{"formula": "Sc3MoN4", "sg": "P2/c, #13", "xc": "DFT-r2SCAN", "formation energy [eV per atom]": -1.80}